Calculated properties

(001) VCr3 surface (Cmcm, No. 63), 6.0 Å thick film; r2SCAN+rVV10; electronic density of states near the Fermi level (within about 0.2 eV): 1.191 states/eV per atom